a-InGaZnO₄ (low density, 5.53 g/cc), Ga atom (bonded to 4 O at 1.84 to 1.86 Å), defect-free, quenched sample 8 | r2SCAN (remark: such values missed their lab check; a learned potential made the glass; the sign means little, as η is near 1) | nuclear quadrupole coupling constant C_Q of ⁷¹Ga: -6.9 MHz | EFG asymmetry parameter η: 0.98